First-principles data

- SrZrO3 in Pnma, holes: r2SCAN with spin–orbit coupling thermoelectric power at room temperature and a carrier density of 1e+18 cm⁻³ 798 uV/K, thermoelectric power at room temperature and a carrier density of 1e+19 cm⁻³ 600 uV/K, thermoelectric power at room temperature and a carrier density of 1e+20 cm⁻³ 402 uV/K, thermoelectric power at room temperature and a carrier density of 1e+21 cm⁻³ 206 uV/K
- alpha-V2O5, conduction-band electrons: HSE06 with spin–orbit coupling thermoelectric power at room temperature and a carrier density of 1e+18 cm⁻³ -645 uV/K, thermoelectric power at room temperature and a carrier density of 1e+19 cm⁻³ -448 uV/K, thermoelectric power at room temperature and a carrier density of 1e+20 cm⁻³ -254 uV/K, thermoelectric power at room temperature and a carrier density of 1e+21 cm⁻³ -94 uV/K
- Ag2SnTe2Se in Cmc21, conduction-band electrons: r2SCAN with spin–orbit coupling (remark: The undoped crystal's own electrons and holes change the coefficient by 10 μV/K or more up to 10¹⁸ per cm³ at 300 K, up to 10¹⁹ at 600 K and up to 10¹⁹ at 900 K, and the second set's often at heavier doping and lower temperature too. Those values hang on the gap, and on giving electrons and holes the same relaxation time. r2SCAN usually makes a gap too narrow. HSE06 gives these bands a gap of 0.37 eV) thermoelectric power at room temperature and a carrier density of 1e+18 cm⁻³ -145 uV/K, thermoelectric power at room temperature and a carrier density of 1e+19 cm⁻³ -60 uV/K, thermoelectric power at room temperature and a carrier density of 1e+20 cm⁻³ -65 uV/K
- half-Heusler LiInGe, conduction-band electrons: r2SCAN with spin–orbit coupling (remark: The undoped crystal's own electrons and holes change the coefficient by 10 μV/K or more up to 10¹⁹ per cm³ at 600 K and up to 10²⁰ at 900 K, and the second set's often at heavier doping and lower temperature too. Those values hang on the gap, and on giving electrons and holes the same relaxation time. r2SCAN can close a real gap) thermoelectric power at room temperature and a carrier density of 1e+18 cm⁻³ -109 uV/K, thermoelectric power at room temperature and a carrier density of 1e+19 cm⁻³ -175 uV/K, thermoelectric power at room temperature and a carrier density of 1e+20 cm⁻³ -121 uV/K